Computed values

hydrogen-terminated Si(110) surface, reaction Ga(CH3)3(g) + H* → Ga(CH3)2* + CH4(g) (exchange with a surface group; the two bonds swap partners) at a surface Si atom, lateral cell size 1.25 nm²
functional: transition-state theory on rev-vdW-DF2//r2SCAN+rVV10
remark: not checked against measurements
log_10 k(800 °C) for barrier crossing by the adsorbed reactant (k in s⁻¹): 6.2
log_10 k(1000 °C) for barrier crossing by the adsorbed reactant (k in s⁻¹): 7.1